Task: estimate the OFR2 result for a neutral native S interstitial (S_i) in orthorhombic Mo2NbTaS8 [Pmm2] (24-atom supercell).
Answer: near-Fermi-level density of states (DOS, window half-width ≈ 0.4 eV) 0.223 states/eV per atom

Q: What does OFR2 give for Cl incorporated on the N sublattice (Cl_N) (next to 2 Hf, 1 Nb and 3 Zr) in monoclinic NbZr2HfN4 [P2/m] (1/16 substitution)?
A: The near-Fermi-level density of states (DOS, window half-width ≈ 0.4 eV) is 0.332 states/eV per atom.

Q: What does HSE06 give for a neutral Pt vacancy (site 1 of 2) in Ca8Pt5Au [I-4] (28-atom cell)?
A: The near-Fermi-level density of states (DOS, window half-width ≈ 0.4 eV) is 0.359 states/eV per atom.

Task: estimate the OFR2 result for monoclinic Ge2Sb3O10 [C2/m] (remark: doubtful: the average over energy may be far from the value at the Fermi level itself, and can even change the other way).
Answer: near-Fermi-level density of states (DOS, window half-width ≈ 0.4 eV) 0.194 states/eV per atom

Task: estimate the GFN1-xTB (tight binding) result for a neutral Sn-on-Ge antisite defect (Sn_Ge) (site 5 of 7) in orthorhombic SnGe11 [Pmm2] (24-atom supercell).
Answer: near-Fermi-level density of states (DOS, window half-width ≈ 0.4 eV) 0.072 states/eV per atom

Q: What does r2SCAN+SOC give for orthorhombic AgRhLa2Mg4 [Amm2]?
A: The near-Fermi-level density of states (DOS, window half-width ≈ 0.4 eV) is 0.568 states/eV per atom.

Task: estimate the PBEsol result for Al incorporated on the Si sublattice (Al_Si) in anticotunnite magnesium silicide (1/16 substitution).
Answer: near-Fermi-level density of states (DOS, window half-width ≈ 0.4 eV) 0.264 states/eV per atom

Q: What does r2SCAN give for a neutral In-on-Pd antisite defect (In_Pd) in trigonal In2PdRh3Y2 [P3m1] (32-atom supercell)?
A: The near-Fermi-level density of states (DOS, window half-width ≈ 0.4 eV) is 0.555 states/eV per atom.